First-principles data

YbCo2 (space group Fd-3m) (+1% biaxial strain in the (001) plane) was studied in DFT (r2SCAN), where its net magnetization equals 1.0 μB/atom.